Simulation summary

compound & case & method & remark & result \\
\hline
zinc-blende SiGe & Fe(i), an ordered alloy, charge 0, spin 1, about Td symmetry, nucleus: Fe with 4 Si at 2.41 to 2.42 Å and 6 Ge at 2.80 to 2.81 Å, part of the defect and with the most spin & DD-PBE0 on HSE06 geometries & transition-metal guests' couplings missed their lab check; the orbital term is left out, and may be large & isotropic component of the ⁵⁷Fe A tensor -16.7 MHz; ⁵⁷Fe dipolar hyperfine parameter A_dip (A∥ = A_iso + 2A_dip) 0.00 MHz \\
a-InGaZnO4 model prepared by cooling at 270 K/ps & O atom (bonded to 2 In and 1 Zn; 3.00 Å from the defect) at interstitial H (charge -1; as H on metal; nearest metals In at 1.7 Å, Zn at 3.0 Å, Ga at 3.2 Å, Zn at 3.4 Å and Zn at 3.5 Å) & LAK on r2SCAN geometries & such values missed their lab check; a learned potential made the glass; usually not the lowest form at this charge & ¹⁷O quadrupolar coupling constant C_Q 5.51 MHz \\